Simulation summary

Formula; Space group; System; Functional; Remark; Result
YAl3O6; R3; +0.75% uniaxial strain along [0001]; SCAN+rVV10; -; "energy relative to the unstrained structure 0.425 meV atom⁻¹; σ (uniaxial, tension positive) 2.205 GPa"
tetragonal Ti2WIn; P4/mmm, tetragonal; [110] axis strained uniaxially by +2%; PET-OMat-S (machine-learned potential); -; "energy relative to the unstrained structure 4.243 meV atom⁻¹; σ (uniaxial, tension positive) 3.819 GPa"
AgZnPO4; I-4; +1.6% biaxial strain in the (001) plane, other dimensions held; MS0; -; "energy relative to the unstrained structure 3.458 meV atom⁻¹; average of the two in-plane principal stresses (tension taken as positive) 2.592 GPa"
half-Heusler TaFeSb; -; +2.4% biaxial strain in (111), no Poisson relaxation; MS1; -; "energy relative to the unstrained structure 25.25 meV atom⁻¹; average of the two in-plane principal stresses (tension taken as positive) 9.453 GPa"
Ga4Al2P3As3; P-4m2; +4.5% uniaxial strain along [100]; r²SCAN; -; "energy relative to the unstrained structure 16.61 meV atom⁻¹; σ (uniaxial, tension positive) 5.357 GPa"
orthorhombic PdSi; -; -1.2% equibiaxial strain in (100); PBEsol; doubtful; energy relative to the unstrained structure 3.656 meV atom⁻¹
3C-SiC; F-43m, cubic; shear strain of +2.25% between the [110] and [001] directions; LDA; -; "energy relative to the unstrained structure 4.068 meV atom⁻¹; stress in shear 5.724 GPa"
orthorhombic SnGe5; Imm2, orthorhombic; +4.5% biaxial strain in (010), no Poisson relaxation; PET-MAD-S 1.6 (machine-learned potential); -; "energy relative to the unstrained structure 38.01 meV atom⁻¹; average of the two in-plane principal stresses (tension taken as positive) 5.047 GPa"